{"compound": "Cr3Nb7", "space_group": "C2/m, No. 12", "method": "PBEsol", "remark": "without LO-TO splitting", "highest optical phonon frequency at Γ [cm⁻¹]": 262}
{"compound": "Ca2MgO3", "space_group": "P-3m1, No. 164", "method": "MACE-MPA-0 (machine-learned potential)", "remark": "without LO-TO splitting", "highest optical phonon frequency at Γ [cm⁻¹]": 545}
{"compound": "Ge2SnS3", "space_group": "P-3m1, No. 164", "method": "BEEF-vdW", "remark": "without LO-TO splitting", "highest optical phonon frequency at Γ [cm⁻¹]": 236}
{"compound": "Sc3Te2Se2", "space_group": "C2/m, No. 12", "method": "PBEsol", "remark": "without LO-TO splitting", "highest optical phonon frequency at Γ [cm⁻¹]": 260}
{"compound": "AuAs3O6", "space_group": "P2/m", "method": "SevenNet-l3i5+D3(BJ) (machine-learned potential)", "remark": "doubtful: it relaxed to a cell whose proportions differ from the given one's by over 8%; without LO-TO splitting", "highest optical phonon frequency at Γ [cm⁻¹]": 654}
{"compound": "VRuFePt", "space_group": "Pmmm, No. 47", "method": "MACE-MPA-0 (machine-learned potential)", "remark": "without LO-TO splitting", "highest optical phonon frequency at Γ [cm⁻¹]": 199}
{"compound": "CaCu2Sn2", "space_group": "P4/nmm, No. 129", "method": "PBEsol", "remark": "without LO-TO splitting", "highest optical phonon frequency at Γ [cm⁻¹]": 220}
{"compound": "TiZrTaSe6", "space_group": "P3m1, No. 156", "method": "rVV10", "remark": "without LO-TO splitting", "highest optical phonon frequency at Γ [cm⁻¹]": 278}
{"compound": "Co7In", "space_group": "Fm-3m", "method": "PBEsol", "remark": "without LO-TO splitting", "highest optical phonon frequency at Γ [cm⁻¹]": 314}
{"compound": "ordered Ga0.2Al0.8N", "space_group": "I-4, No. 82", "system": "uniaxial strain ε = +1% along [110]", "method": "PBEsol", "remark": "without LO-TO splitting", "highest optical phonon frequency at Γ [cm⁻¹]": 717}
{"compound": "W2Ag", "space_group": "Fmmm, No. 69", "method": "EAM (force field)", "remark": "without LO-TO splitting", "highest optical phonon frequency at Γ [cm⁻¹]": 200}
{"compound": "SrLuFe2O5", "space_group": "P4/mmm, No. 123", "method": "PBEsol", "remark": "without LO-TO splitting", "highest optical phonon frequency at Γ [cm⁻¹]": 625}
{"compound": "Ta5RuGe2", "space_group": "P-4m2", "method": "MACE-MPA-0 (machine-learned potential)", "remark": "without LO-TO splitting", "highest optical phonon frequency at Γ [cm⁻¹]": 185}
{"compound": "InCuSc2O4", "space_group": "P-6m2", "method": "PBEsol", "remark": "without LO-TO splitting", "highest optical phonon frequency at Γ [cm⁻¹]": 712}
{"compound": "Tl2TeCl4Br2", "space_group": "I4/mmm, No. 139", "method": "PET-OMAD-S (machine-learned potential)", "remark": "without LO-TO splitting", "highest optical phonon frequency at Γ [cm⁻¹]": 280}
{"compound": "AsCl3", "space_group": "R-3, No. 148", "system": "pressure: 1.5 GPa", "method": "HSE06+D3", "remark": "without LO-TO splitting", "highest optical phonon frequency at Γ [cm⁻¹]": 409}